Simulation summary

vdW-DF3-opt1 predicts that Ba3MgSe4 in Pm-3m (remark: doubtful: the cell and its end members may not have kept one structure) has a formation energy referenced to the Fm3̄m phases of MgSe and BaSe of 183.1 meV atom⁻¹.